Q: What does DFT-LDA give for hexagonal nickel(II) telluride (-0.5% isotropic strain within the (0001) plane)?
A: The frequency of the lowest Γ-point optical mode (negative values denote imaginary frequencies) is 110.0 cm⁻¹.

Task: estimate the DFT (PBEsol) result for orthorhombic SrCaSi (Pnma).
Answer: calculated direct band gap 0.349 eV

Q: What does rigid-ion Morse (force field) give for MgZn5O6 (C222) (+3% uniaxial strain along [001])?
A: The elastic strain energy is 1.582 meV/atom and the uniaxial stress (tension positive) is 1.562 GPa.

Task: estimate the CHGNet 0.3.0 (machine-learned potential) result for SnSi3Ge4 (Amm2) (-1% biaxial strain in the (001) plane).
Answer: average volume per atom 23.7 Å³ per atom

Q: What does DFT (PBEsol) give for orthorhombic Fe2CoPdNi4 (Pmmm) (uniaxial strain ε = -2.25% along [010])?
A: The net spin moment is 1.29 Bohr magnetons per atom.

Task: estimate the DFT-LDA result for cubic LaPdSn (F-43m).
Answer: DOS within ~0.2 eV of E_F 1.642 states/eV per atom and ⟨v_F⟩ 2.031 10⁵ m/s

Q: What does DFT (PBEsol) give for CaHfO2F2 (R3m) (remark: doubtful)?
A: The m_h* (harmonic average over directions) is 7.159 mₑ.

Task: estimate the rev-vdW-DF2 result for orthorhombic PbSiC2 (Pmm2) (at 2 GPa).
Answer: distance from C to its farthest first-shell neighbor 1.502 angstrom and volume change -3.499 %

Q: What does EAM (force field) give for antifluorite magnesium plumbide (uniaxial [001] strain of +3%, laterally clamped)?
A: The frequency of the lowest Γ-point optical mode (negative values denote imaginary frequencies) is 141.8 cm⁻¹.

Q: What does DFT (PBE) give for orthorhombic RhS2 (rhodium disulfide) (Pnnm)?
A: The calculated energy gap is 0.00 eV.

Q: What does DFT (PBE) give for HfVO4 (I41md)?
A: The bulk modulus B_0 is 204 GPa.

Task: estimate the SevenNet-0 (machine-learned potential) result for HfTa2CN2 (P3m1).
Answer: elastic tensor component C44 111.4 GPa, Poisson's ratio (Hill) 0.375, aggregate compressional wave velocity V_P 5.373 km/s, speed of sound (shear waves, polycrystal) 2.404 km/s and Θ_D (elastic) 359.8 K